Computed values

crystal & symmetry & case & experiment & functional & remark & result \\
\hline
rhombohedral Sc$_3$W$_8$N$_{16}$ & R$\bar{3}$m & - & - & r2SCAN & - & density ρ 11.06 g/cm³; energy relative to the most stable decomposition products 36 meV atom⁻¹; atomization energy per atom 6.51 eV per atom; DOS at E$_F$ 0.22 per eV per atom \\
m-Li$_2$ZrO$_3$ & - & - & - & HSE06 & - & V/N 10.1 Å³ per atom \\
hexagonal Li$_7$BiSe$_2$ & P6$_3$/mmc & - & - & HSE06 & - & computed bandgap 1.56 eV \\
triclinic Li$_7$AlNb$_2$O$_{10}$ & P1 & - & - & r2SCAN & - & magnetic moment per atom 0.00 Bohr magnetons per atom \\
triclinic Cs$_2$Ni$_5$Al$_2$O$_6$(AsO$_4$)$_2$(001) surface & P$\bar{1}$ & - & - & r2SCAN+U+rVV10 & - & surface formation energy 0.18 J m⁻² \\
triclinic KNa$_3$Pt$_4$As$_4$S$_8$ & P1 & against: InP & - & G₀W₀@r2SCAN & - & bandgap calculated with G0W0 2.65 eV \\
tetragonal Cs$_3$KRa$_4$Bi$_4$Te$_4$O$_{24}$ & P$\bar{4}$2m & - & - & PBEsol & - & V/N 15.8 Å³ per atom \\
monoclinic Os$_2$GeSi(001) surface & P2$_1$ & - & - & r2SCAN & may be polar & surface formation energy 2.10 J m⁻² \\
Ca4LaPd15 & P4/mmm & - & - & r2SCAN & - & magnetic moment per atom 0.00 Bohr magnetons per atom \\
hexagonal BaIr$_2$Al$_9$ & P6/mmm & - & - & r2SCAN & - & magnetic moment per atom 0.00 Bohr magnetons per atom \\
Zr9C6As4 & C2/m & (11-1) surface & - & r2SCAN & - & work function φ 4.14 eV \\
monoclinic Cs$_3$NaPt$_2$Te$_6$ & C2/m & - & - & HSE06 & - & computed E$_g$^dir 1.29 eV; computed band gap in the presence of spin-orbit coupling 0.67 eV \\
Ca3(BO3)2 & R-3c & - & formation enthalpy -3429.1 kJ/mol (298 K) & r2SCAN0 & - & E$_{form}$ -3.18 eV per atom \\
trigonal Cs$_2$PbW$_3$O$_{12}$ & P$\bar{3}$c1 & - & - & r2SCAN & - & magnetic moment per atom 0.00 Bohr magnetons per atom \\
orthorhombic Hg$_2$ZnO$_3$ & Cmc2$_1$ & - & - & r2SCAN & - & V/N 15.4 Å³ per atom \\
orthorhombic CaCu$_4$Al(100) surface & Cmmm & - & - & r2SCAN & - & work function φ 3.77 eV \\